{"formula": "AgCuSn", "sg": "I4/mmm", "case": "(001) surface, 6.6 Å film", "xc": "PBEsol", "work function Φ [eV]": 4.49}
{"formula": "NbGaC2", "sg": "P-3m1", "case": "(11-20) surface, 7.0 Å film", "xc": "PBEsol", "density of electronic states g(E) within roughly 0.2 eV on either side of the Fermi level [states/eV per atom]": 0.255}
{"formula": "tantalum nitride", "case": "(10-10) slab, about 8 Å thick, with W for the outermost Ta", "xc": "PBEsol", "density of electronic states g(E) within roughly 0.2 eV on either side of the Fermi level [states/eV per atom]": 0.752}
{"formula": "MoSeTe", "sg": "P63mc", "case": "isolated sheet, 1 layer", "xc": "rev-vdW-DF2", "remark": "doubtful", "E_vac − E_VBM [eV]": 5.72}